Calculated properties

| Formula | Symmetry | Method | Remark | Energy of mixing ΔE_mix (reference states: Sc3Zr3FeTe2 and Sc3Hf3FeTe2, both in space group Amm2) [meV atom⁻¹] |
|---|---|---|---|---|
| monoclinic Sc3HfZr2FeTe2 | Pm, #6 | GGA-PBEsol | doubtful: it includes the strain energy of another functional's geometry | -8.791 |
| Sc3Hf2ZrFeTe2 | Amm2 | r²SCAN | doubtful: it includes the strain energy of another functional's geometry | -33.31 |